Calculated properties

Calculations on trigonal MoO6RbSe (P312) (uniaxial [11-20] strain of +3%, laterally clamped) with PET-OMat-S (machine-learned potential) yield a total energy per atom referenced to zero strain of 7.522 meV atom⁻¹ and a uniaxial stress (+ tensile, − compressive) of 2.301 GPa.

With r²SCAN, we obtain for Mg3ZnO4 (P3m1) (-2% uniaxial strain along [0001]) a total energy per atom referenced to zero strain of 2.508 meV atom⁻¹ and a uniaxial stress (+ tensile, − compressive) of -3.244 GPa.

With PET-OMAD-S (machine-learned potential), we obtain for orthorhombic calcium sulfide (CaS3) (Aea2) (under biaxial strain of -2.25% in the (001) plane, other dimensions fixed) a total energy per atom referenced to zero strain of 6.789 meV atom⁻¹ and a direction-averaged in-plane stress σip (positive for tension) of -2.407 GPa.

With Stillinger-Weber (force field), we obtain for orthorhombic HgSeTe2Zn2 (Imm2) (under uniaxial strain of +0.5% in the [010] direction) a total energy per atom referenced to zero strain of 0.121 meV atom⁻¹ and a uniaxial stress (+ tensile, − compressive) of 0.277 GPa.

With r²SCAN, we obtain for hexagonal HSY (P-6m2) (under biaxial strain of +1.6% in the (11-20) plane, other dimensions fixed) a total energy per atom referenced to zero strain of 5.364 meV atom⁻¹ and a direction-averaged in-plane stress σip (positive for tension) of 3.591 GPa.

With EAM (force field), we obtain for Cu (under uniaxial strain of +1% in the [110] direction) a total energy per atom referenced to zero strain of 0.464 meV atom⁻¹ and a uniaxial stress (+ tensile, − compressive) of 1.240 GPa.

Calculations on rhombohedral potassium indium bismuth chloride (K2InBiCl6) (R3) (shear strain of +3.38% between the [11-20] and [0001] directions) with BEEF-vdW yield a total energy per atom referenced to zero strain of 0.687 meV atom⁻¹ and a shear stress of 0.176 GPa.

Calculations on trigonal BGaP2 (P3m1) (under biaxial strain of +3% in the (0001) plane, other dimensions fixed) with GGA-PBEsol yield a total energy per atom referenced to zero strain of 21.86 meV atom⁻¹ and a direction-averaged in-plane stress σip (positive for tension) of 7.056 GPa.

Calculations on tetragonal intermetallic BaAgGa3 (I4mm) (+1.6% (001) biaxial strain) with MACE-MPA-0 (machine-learned potential) yield a total energy per atom referenced to zero strain of 2.023 meV atom⁻¹ and a direction-averaged in-plane stress σip (positive for tension) of 0.849 GPa.

With r2SCAN+D3(BJ), we obtain for orthorhombic strontium tin oxide (Sr2SnO4) (Cmce) (under biaxial strain of -3% in the (100) plane, other dimensions fixed) a total energy per atom referenced to zero strain of 28.63 meV atom⁻¹ and a direction-averaged in-plane stress σip (positive for tension) of -11.18 GPa.

With r²SCAN, we obtain for rutile O2Sn (+2.4% (110) biaxial strain) a total energy per atom referenced to zero strain of 22.18 meV atom⁻¹ and a direction-averaged in-plane stress σip (positive for tension) of 11.63 GPa.

With GGA-PBEsol, we obtain for orthorhombic AlAsIn3P3 (Amm2) (-1.2% (010) biaxial strain) a total energy per atom referenced to zero strain of 2.959 meV atom⁻¹ and a direction-averaged in-plane stress σip (positive for tension) of -1.609 GPa.

With r²SCAN, we obtain for MgZn2SSe2 (I-4m2) (+3% biaxial strain in the (100) plane, other dimensions held) a total energy per atom referenced to zero strain of 17.42 meV atom⁻¹ and a direction-averaged in-plane stress σip (positive for tension) of 3.956 GPa.

With r²SCAN, we obtain for rock-salt NY (under uniaxial strain of +1.5% in the [001] direction) a total energy per atom referenced to zero strain of 2.907 meV atom⁻¹ and a uniaxial stress (+ tensile, − compressive) of 4.120 GPa.

Calculations on MgO3Si post-perovskite (under uniaxial strain of -1% in the [010] direction) with GGA-PBEsol yield a total energy per atom referenced to zero strain of 0.981 meV atom⁻¹ and a uniaxial stress (+ tensile, − compressive) of -3.847 GPa.

Calculations on rhombohedral C (R-3m) (shear strain of +3.6% between the [1-100] and [0001] directions) with vdW-DF3-opt1 (remark: doubtful) yield a total energy per atom referenced to zero strain of -5.037 meV atom⁻¹ and a shear stress of 0.133 GPa.

With MEAM (force field), we obtain for cubic intermetallic CoPt3 (Pm-3m) (-1.5% (001) biaxial strain) a total energy per atom referenced to zero strain of 5.286 meV atom⁻¹ and a direction-averaged in-plane stress σip (positive for tension) of -4.087 GPa.

With r²SCAN, we obtain for HfZrO4 (Pc) (-1% biaxial strain in the (001) plane) a total energy per atom referenced to zero strain of 3.078 meV atom⁻¹ and a direction-averaged in-plane stress σip (positive for tension) of -4.384 GPa.

With GFN1-xTB (tight binding), we obtain for ε-NTi2 (P4_2/mnm) (under uniaxial strain of +0.75% in the [110] direction) a total energy per atom referenced to zero strain of 0.214 meV atom⁻¹ and a uniaxial stress (+ tensile, − compressive) of 0.674 GPa.

Calculations on 8H-CSi (under uniaxial strain of +3% in the [0001] direction) with Vashishta (force field) yield a total energy per atom referenced to zero strain of 10.03 meV atom⁻¹ and a uniaxial stress (+ tensile, − compressive) of 10.29 GPa.

With GGA-PBEsol, we obtain for orthorhombic ClO2Rb (Cmcm) (shear strain of +1.8% between the [001] and [100] directions) a total energy per atom referenced to zero strain of 0.102 meV atom⁻¹ and a shear stress of 0.084 GPa.

Calculations on monoclinic zinc cadmium phosphide (ZnCdP4) (Pc) (shear strain of +1.5% between the [010] and [001] directions) with PBEsol+D3(BJ) yield a total energy per atom referenced to zero strain of 0.510 meV atom⁻¹ and a shear stress of 0.533 GPa.

Calculations on trigonal Pb3S2Se4Sn3 (P-3m1) (under uniaxial strain of +0.75% in the [1-100] direction) with GGA-PBEsol yield a total energy per atom referenced to zero strain of 0.271 meV atom⁻¹ and a uniaxial stress (+ tensile, − compressive) of 0.440 GPa.

With GGA-PBEsol, we obtain for Mg3Zn2Se5 (I-4m2) (+2% uniaxial strain along [110]) a total energy per atom referenced to zero strain of 0.994 meV atom⁻¹ and a uniaxial stress (+ tensile, − compressive) of 0.670 GPa.